First-principles data

compound, space group, theory, remark, result, experimental value
tetragonal BiPd₂Mg₃, P4/mmm, GGA-PBEsol, -, ω_log 7.2 meV; clean-limit London penetration depth 36 nm; clean-limit coherence length 2225 nm; twice the first moment of the Eliashberg function α²F(ω) 76 meV², -
rock-salt TlBr, Fm-3m, r2SCAN+rVV10, -, volumetric mass density 6.56 g/cc; energy relative to competing phases 33 meV per atom; cohesive energy E_c 2.84 eV atom⁻¹, "TlBr (CsCl type, Pm-3m): cohesive energy 2.389 eV per atom; TlBr (cubic, Pm-3m): density 7.56 g/cm³ (298 K)"
tetragonal ZnK₂GeO₄, I4̄, r²SCAN, -, m_e* 0.41 m0, -
Zn₃Ca₃Te₂O₁₂ garnet, -, r²SCAN, without LO-TO splitting, maximum zone-center phonon frequency (no LO-TO splitting) 756 cm⁻¹, -